DFT results

hafnium [P63/mmc], P substituting for Hf at the I2 intrinsic stacking fault on (0001) by DFT-r2SCAN -> distance from P to its nearest atom (on the site nearest the fault plane) 3.02 Å, distance from P to its nearest atom (far from the fault) 3.045 Å, relaxation volume (far from the fault) -13.6 Å³
vapor-phase conversion of MoO2Cl2 and Zn(C2H5)2 into MoO2(C2H5)Cl and Zn(C2H5)Cl by exchange of ligands by ωB97X-D3(BJ) -> Mo-Cl distance (reacting bond in the first reactant) 2.24 Å, Mo-Cl Mayer bond order (reacting bond in the first reactant) 1.00, Hirshfeld charge on the Mo in the first reactant 0.89 e, Zn-C distance (reacting bond in the second reactant) 1.96 Å, Zn-C Mayer bond order (reacting bond in the second reactant) 0.97, Hirshfeld charge on the Zn in the second reactant 0.48 e
amorphous WO3, OH coverage 4.1 nm⁻² (native WOx model), reaction BuSH → SBu* + H* (by S-H scission; BuSH = butanethiol), 1.46 nm² supercell, gas pressure 10 Pa by transition-state theory on HSE06-D3(BJ)//r2SCAN+rVV10 (remark: r2SCAN+rVV10 missed its lab check on sticking probabilities; one patch of a glass that a learned potential made; with estimated vibrations) -> log10 of the rate constant of the reaction from the adsorbed state in s⁻¹ (250 °C) 0.4
isolated gold adatom on a two-layer pseudomorphic gold film on the (0001) surface of ruthenium by r2SCAN+rVV10 (remark: the added element's arrangement is assumed) -> distance to the nearest Au atom (at the easiest hop's saddle) 2.72 Å, height above the clean surface's outermost atom (at the easiest hop's saddle) 2.10 Å, Bader charge (at the easiest hop's saddle) -0.03 e, magnitude of its Hirshfeld spin moment (at the easiest hop's saddle) 0.00 μB
the reaction N2H4* → NH2NH* + H* on Rh(111) precovered with 2.0 CH2CHCH2 per nm², 1.01 nm² cell by harmonic transition-state theory on r2SCAN+rVV10//rev-vdW-DF2 (remark: the same calculation in rev-vdW-DF2 missed its lab check on clean surfaces' barriers; any barrier to entering the layer is left out; the slab's lower magnetic state isn't used) -> log10 of the reaction probability per collision from the gas (300 °C, if the layer doesn't block it) 0.0
oxidation of the Si-Si bond in the silicon cluster model Si(OH)3-SiH3 by H2O2 in aqueous solution, 4 extra explicit H2O, [etchant] = 1 M, multistep oxidation pathway by r2SCAN-D4/SMD//B3LYP-D4 (remark: this method missed its lab check) -> Gibbs energy barrier at 25 °C (largest rise from the reactants or any minimum reached first) 53.8 kJ/mol, log10 of the Eyring rate per bond in s⁻¹ (25 °C, 1 mol/L of etchant) 3.4
a-SiO2 (1 OH per 6 Si, Si36O75H6 supercell), reaction Si-O + H2O → Si-OH + H-O of one molecule with one Si-O bond, local geometry of one site selected for a low transition state: Si–O 1.64 Å, Si–O–Si 120°, 4 O nearest neighbours at the attacked Si, 2 Si at the leaving O by transition-state theory on r2SCAN+rVV10 (remark: not checked against measurements; the glass is a bond-switching model; no tunnelling or back reaction) -> log10 of the prefactor in s⁻¹ (including the zero-point term, 900 °C) 12.0
gas-phase reaction AuMe(C2Me2) → AuMe + butyne, C2Me2: 2-butyne, butyne: 2-butyne by CCSD(T)//PBE0-D3(BJ) -> bond dissociation enthalpy at 298 K 111.3 kJ/mol
sinoite (disilicon dinitride oxide), complex formed by substitutional B on the Si site and substitutional P on the Si site, charge 0, atom: P with 1 O at 1.48 Å and 3 N at 1.68 Å, part of the defect by DFT-r2SCAN -> Bader charge of P (ground state) 3.52 e
CH2CH* dissociation to CH2* and CH* on the silicon-terminated (021) surface of C49-phase TiSi2 (a < c < b setting) by rev-vdW-DF2 (remark: this method missed its lab check; the barrier may be too low, as DFT didn't follow the whole path) -> activation barrier from the adsorbed reactant 0.89 eV
Ga–Tc pair (neutral atoms, isolated), lowest-energy state found, classical scattering from the repulsive branch, as a function of c.m. collision energy by scalar-relativistic ωB97M-V (remark: not checked against measurements) -> momentum-transfer cross section (at 100 eV) 4.24 Å², momentum-transfer cross section (at 300 eV) 2.64 Å², momentum-transfer cross section (at 1000 eV) 1.44 Å², momentum-transfer cross section (at 3000 eV) 0.784 Å²
wurtzite-type Al0.75Sc0.25N with lutetium substituted on 4.17% of the cation sites, 0 GPa, Al34Sc12Lu2N48 quasirandom supercell, single configuration by DFT-PBEsol (remark: the same calculation in r2SCAN+rVV10 missed its lab check) -> optical permittivity perpendicular to c 5.32, optical permittivity along c 5.58
clean Cu(111) surface, dichlorobis(cyclopentadienyl)hafnium adsorbed on a full inhibitor layer of aniline (bound by aniline → C6H6N* + ½ H2; 5.4 per nm²), 1.48 nm² supercell, gas pressure 10 Pa by transition-state theory on r2SCAN+rVV10 (remark: not checked against measurements; with estimated vibrations) -> log10 of the equilibrium fractional coverage by the intact molecule, ignoring reactions (250 °C) -10.1
HZO [Pc], substitutional Mn on the Hf site, spin state with total moment 4 μB for defect charge -1 and 5 μB for defect charge -2 by HISS (remark: the host also self-traps holes; from an extrapolated curve; such barriers missed their lab check, and real ones can be far lower) -> classical capture barrier from the configuration-coordinate curves (hole capture at charge -2) 0.52 eV
wurtzite AlN with B on 8.33% of the cation sites, with the dopants filling adjacent basal planes in turn, stress-free, Al44B4N48 cell, uniform polarization reversal through the layered hexagonal structure by DFT-PBEsol (remark: the same calculation in r2SCAN+rVV10 missed its lab check; real films switch at far lower fields) -> intrinsic coercive field from the path's steepest slope (forward) 31.1 MV/cm, intrinsic coercive field from the path's steepest slope (backward) 31.1 MV/cm
C5H4CH3(ads) layer on the Pt(111) slab, A = 1.69 nm² by optB88-vdW//rev-vdW-DF2 (remark: not checked against measurements) -> mean formation energy per adsorbate (0.6 per nm², against CH4(g) and H2(g)) 4.38 eV, mean formation energy per adsorbate (1.2 per nm², against CH4(g) and H2(g)) 4.54 eV, mean formation energy per adsorbate (1.8 per nm², against CH4(g) and H2(g)) 4.58 eV, mean formation energy per adsorbate (2.4 per nm², against CH4(g) and H2(g)) 4.69 eV, mean formation energy per adsorbate (3.0 per nm², against CH4(g) and H2(g)) 5.19 eV, mean formation energy per adsorbate (4.1 per nm², against CH4(g) and H2(g)) 5.77 eV